Simulation summary

rutile germanium dioxide (P4₂/mnm, tetragonal), Pt-on-Ge substitution, spin magnetic moments of 1 and 0 μB in charge states +1 and 0, respectively / DD-r²SCAN (remark: such barriers missed their lab check, and real ones can be far lower) / hole capture barrier from Marcus theory (initial charge state 0) 0.01 eV
A-lanthanum oxide, C-on-La substitution, spin-polarized, total moment 1 μB at charge state 0 and 0 μB at charge state -1, not the lowest-energy structure but a metastable one at charge state 0 / r²SCAN (remark: it has rearranged away from the named sites; one charge is never the lowest (negative U); other motions may carry the capture; one vibration describes it poorly; such barriers missed their lab check, and real ones can be far lower) / Marcus-theory energy barrier to electron capture, initial charge 0 0.04 eV
o-hafnium oxide (Pca2₁, orthorhombic), C-on-O substitution, O sublattice position coordinated by 4 Hf atoms, mean separation 2.18 Å, total spin magnetization 0 μB (charge state +6), 1 μB (charge state +5), metastable state of the +5 defect / DD-r²SCAN (remark: it has rearranged away from the named sites; one charge is never the lowest (negative U); an unsure charge correction; a lower structure may be missing; such barriers missed their lab check, and real ones can be far lower) / Marcus-theory energy barrier to electron capture, initial charge +6 0.22 eV / height of the crossing point above the initial-state minimum in the configuration coordinate diagram, hole capture at q = +5 2.31 eV / hole capture barrier from Marcus theory (initial charge state +5) 2.41 eV
bixbyite In2O3 (Ia-3), vacancy of In next to a vacancy of O, on the In site with 6 O neighbours at a mean 2.19 Å, net spin 1 μB at charge +2 and 0 μB at charge +1 / HSE06 (remark: one charge is never the lowest (negative U); a lower electronic state was found; the host also self-traps holes; such barriers missed their lab check, and real ones can be far lower) / hole capture barrier from Marcus theory (initial charge state +1) 0.01 eV
diamond-cubic Ge (Fd-3m), vacancy of Ge next to a vacancy of Ge, net spin 1 μB at charge -1 and 2 μB at charge -2 / HSE06 (remark: the spin is unsure; a lower electronic state was found; less sure for a partly filled level; depends on the cell's size; such barriers missed their lab check, and real ones can be far lower) / Marcus-theory energy barrier to electron capture, initial charge -1 2.46 eV / hole capture barrier from Marcus theory (initial charge state -2) 1.03 eV
alpha-quartz silica (P3₂21, trigonal), F interstitial paired with an Al-on-Si substitution, spin magnetic moments of 1 and 0 μB in charge states -1 and -2, respectively / HSE06 (remark: it has rearranged away from the named sites; the pair isn't bound at some charges; other motions may carry the capture; such barriers missed their lab check, and real ones can be far lower) / hole capture barrier from Marcus theory (initial charge state -2) 0.40 eV
4H-silicon carbide, Fe-on-Si substitution, Si_h site, net magnetic moment 3 μB when the charge is +1 and 4 μB when it is 0 / DD-r²SCAN (remark: the spin is unsure; such barriers missed their lab check, and real ones can be far lower) / hole capture barrier from Marcus theory (initial charge state 0) 0.08 eV
wurtzite aluminum nitride, Mn-on-Al substitution, spin magnetic moments of 4 and 5 μB in charge states 0 and -1, respectively / HISS (remark: such barriers missed their lab check, and real ones can be far lower) / hole capture barrier from Marcus theory (initial charge state -1) 0.67 eV
monoclinic gallium oxide, K-on-Ga substitution, Ga site, CN = 6 (O), d_avg = 2.00 Å, M = 0 μB (q = 0), 1 μB (q = -1) / HSE06 (remark: a lower electronic state was found; one charge is never the lowest (negative U); the host also self-traps holes; from an extrapolated curve; such barriers missed their lab check, and real ones can be far lower) / hole capture barrier from Marcus theory (initial charge state -1) 0.22 eV
zincblende gallium arsenide (F4̄3m, cubic), As interstitial, spin-polarized, total moment 0 μB at charge state +1 and 1 μB at charge state 0, not the lowest-energy structure but a metastable one at charge state 0 / HSE06 (remark: one vibration describes it poorly; from an extrapolated curve; such barriers missed their lab check, and real ones can be far lower) / Marcus-theory energy barrier to electron capture, initial charge +1 0.05 eV
alpha-gallium nitride, N interstitial paired with a Sc-on-Ga substitution, spin magnetic moments of 1 and 2 μB in charge states +2 and +1, respectively / HISS (remark: other motions may carry the capture; the carrier changes its orbital on the way; such barriers missed their lab check, and real ones can be far lower) / Marcus-theory energy barrier to electron capture, initial charge +2 0.55 eV
zincblende gallium phosphide, Pd-on-Ga substitution, spin magnetic moments of 2 and 1 μB in charge states -1 and -2, respectively / DD-r²SCAN (remark: the spin is unsure; such barriers missed their lab check, and real ones can be far lower) / Marcus-theory energy barrier to electron capture, initial charge -1 0.72 eV / hole capture barrier from Marcus theory (initial charge state -2) 2.45 eV
c-silicon, Te on a lattice site paired with Sb on a lattice site, spin magnetic moments of 0 and 1 μB in charge states +1 and 0, respectively / DD-r²SCAN (remark: it has rearranged away from the named sites; depends on the cell's size; such barriers missed their lab check, and real ones can be far lower) / Marcus-theory energy barrier to electron capture, initial charge +1 0.09 eV
wurtzite ZnO (P63mc), C on O's site, net spin 3 μB at charge +1 and 2 μB at charge 0 / DD-r²SCAN (remark: one charge is never the lowest (negative U); such barriers missed their lab check, and real ones can be far lower) / Marcus-theory energy barrier to electron capture, initial charge +1 0.12 eV / height of the crossing point above the initial-state minimum in the configuration coordinate diagram, hole capture at q = 0 0.38 eV / hole capture barrier from Marcus theory (initial charge state 0) 0.25 eV
β-silicon nitride (P6₃/m, hexagonal), antisite Si on the N sublattice paired with a B-on-Si substitution, N site, CN = 3 (Si), d_avg = 1.73 Å, M = 0 μB (q = 0), 1 μB (q = -1) / HISS (remark: the same atoms are lower as another defect; one charge is never the lowest (negative U); such barriers missed their lab check, and real ones can be far lower) / Marcus-theory energy barrier to electron capture, initial charge 0 0.03 eV
cubic diamond (carbon), H interstitial paired with Mg on a lattice site, spin magnetic moments of 2 and 1 μB in charge states +1 and 0, respectively / r²SCAN (remark: from an extrapolated curve; such barriers missed their lab check, and real ones can be far lower) / hole capture barrier from Marcus theory (initial charge state 0) 0.83 eV